crystal; space group; functional; result
Sc3Hf3NbN8; R-3m, rhombohedral; r2SCAN meta-GGA; "L* (CIELAB colour) 46; CIELAB a* -5; CIE b* -26; metric chroma C*ab 27"
MoO2(HPO4)·H2O; P21/m, monoclinic; r²SCAN+rVV10; "electron m* (∥ b) 1.2 m₀; electron effective mass at 8° from [101] 9.1 m₀; electron effective mass at 5° from [10−1] 21 m₀"